compound & symmetry & case & theory & near-Fermi-level density of states (DOS, window half-width ≈ 0.2 eV) [states/eV per atom] & total energy per atom referenced to zero strain [meV atom⁻¹] & average in-plane stress (σ_xx + σ_yy)/2 (tensile > 0) [GPa] \\
\hline
SrRu2GeAs & I4mm & +3% biaxial strain in the (001) plane & LDA & 0.457 & 24.84 & 7.244 \\